{"formula": "VIr₂N(0001)", "sg": "R3m", "xc": "DFT-r2SCAN", "γ_surf [J m⁻²]": 1.98}
{"formula": "TlSr₁₆Bi₈Sc₆RhO₄₈(11-1)", "sg": "P-1", "xc": "DFT-r2SCAN", "γ_surf [J m⁻²]": 1.22}
{"formula": "orthorhombic SrUO₄(101)", "xc": "DFT-r2SCAN", "γ_surf [J m⁻²]": 0.94}
{"formula": "Mn₃B(010)", "sg": "Cmcm", "xc": "DFT-r2SCAN", "γ_surf [J m⁻²]": 1.93}
{"formula": "ordered Mg₀.₇₅Hg₀.₂₅Se(100)", "sg": "Pm-3m", "xc": "r2SCAN+rVV10", "γ_surf [J m⁻²]": 0.47}
{"formula": "HfMnAs₂(01-11)", "sg": "P-3m1", "xc": "DFT-r2SCAN", "γ_surf [J m⁻²]": 1.10}
{"formula": "CaOs₂Si₂(001)", "sg": "I4/mmm", "xc": "DFT-r2SCAN", "γ_surf [J m⁻²]": 1.37}
{"formula": "Pt₂SiP₆(101)", "sg": "P2₁/c", "xc": "DFT-r2SCAN", "γ_surf [J m⁻²]": 1.19}
{"formula": "Ba₂HfZrN₄(101)", "sg": "I-4", "xc": "DFT-r2SCAN", "remark": "perhaps lowered by a distortion", "γ_surf [J m⁻²]": 1.28}
{"formula": "KIn₂VN₄(10-12)", "sg": "P3₁21", "xc": "DFT-r2SCAN", "remark": "may be polar", "γ_surf [J m⁻²]": 1.35}
{"formula": "Ca₂Sc₅O₉(311)", "sg": "C2/m", "xc": "DFT-r2SCAN", "γ_surf [J m⁻²]": 1.35}
{"formula": "CdAl₂SnAs₄(100)", "sg": "I-4", "xc": "DFT-r2SCAN", "γ_surf [J m⁻²]": 0.78}
{"formula": "Mn2SnO6", "sg": "P-31m", "case": "(2-1-12) surface", "xc": "DFT-r2SCAN", "γ_surf [J m⁻²]": 1.50}
{"formula": "Ni₁₃Pd₄PtIn₆N₄(100)", "sg": "P4/mmm", "case": "no spin", "xc": "DFT-r2SCAN", "γ_surf [J m⁻²]": 1.35}
{"formula": "Zr₃N₄(12-30)", "sg": "P6₃/m", "xc": "DFT-r2SCAN", "γ_surf [J m⁻²]": 1.25}
{"formula": "Cu2HgGeSeS3", "sg": "Cm", "case": "(11-1) surface", "xc": "DFT-r2SCAN", "γ_surf [J m⁻²]": 0.43}
{"formula": "NiMnAl₂O₆(10-14)", "sg": "R3", "xc": "r2SCAN+U", "γ_surf [J m⁻²]": 1.77}
{"formula": "Ni₂As(131)", "sg": "Cmc2₁", "case": "no spin", "xc": "DFT-r2SCAN", "remark": "perhaps lowered by a distortion", "γ_surf [J m⁻²]": 1.25}
{"formula": "Ca₉Nb₂O₉(001)", "sg": "I4/mmm", "xc": "DFT-r2SCAN", "γ_surf [J m⁻²]": 0.75}
{"formula": "Nb₆I₁₃F(010)", "sg": "C222₁", "xc": "r2SCAN+rVV10", "γ_surf [J m⁻²]": 0.13}
{"formula": "AlMoO₃(10-17)", "sg": "R-3", "xc": "r2SCAN+U", "γ_surf [J m⁻²]": 2.04}
{"formula": "ScMnCo₂(111)", "sg": "Fm-3m", "xc": "DFT-r2SCAN", "γ_surf [J m⁻²]": 2.02}
{"formula": "Zr₄CdAl₃C₅Bi₂(0001)", "sg": "P-6m2", "xc": "DFT-r2SCAN", "γ_surf [J m⁻²]": 0.08}
{"formula": "Mo2Au2CO2", "sg": "R-3m", "case": "(0001) surface", "xc": "DFT-r2SCAN", "γ_surf [J m⁻²]": 0.04}
{"formula": "Sr₄PtBO₃N(110)", "sg": "P4/nmm", "xc": "r2SCAN+rVV10", "γ_surf [J m⁻²]": 0.83}
{"formula": "Ca₇GeTe₈F₄₈(11-20)", "sg": "R3m", "xc": "DFT-r2SCAN", "remark": "perhaps lowered by a distortion", "γ_surf [J m⁻²]": 0.32}
{"formula": "Mg₂Ni₃Cu(11-20)", "sg": "R-3m", "case": "no spin", "xc": "DFT-r2SCAN", "γ_surf [J m⁻²]": 1.75}
{"formula": "ScTiCo₂Si₂(11-1)", "sg": "P2₁/c", "xc": "DFT-r2SCAN", "γ_surf [J m⁻²]": 2.10}
{"formula": "half-Heusler YPdSb(210)", "xc": "r2SCAN+rVV10", "γ_surf [J m⁻²]": 1.46}
{"formula": "SrMg2P2", "sg": "P-3m1", "case": "(01-11) surface", "xc": "DFT-r2SCAN", "γ_surf [J m⁻²]": 0.62}
{"formula": "La₇Ti₈Sb₈AsO₄₈(011)", "sg": "P1", "xc": "DFT-r2SCAN", "γ_surf [J m⁻²]": 0.92}
{"formula": "Al₃C(10-14)", "sg": "R-3m", "xc": "DFT-r2SCAN", "γ_surf [J m⁻²]": 1.13}